We ran DFT-PBEsol on monoclinic Ta2O4Se (C2/m) (at 6 GPa) and found that its lattice constant a is 8.674 Å, its lattice constant b is 7.368 Å, its lattice constant c is 5.634 Å, its density is 5.939 g/cm³ and its mean distance to the nearest neighbour is 1.960 Å.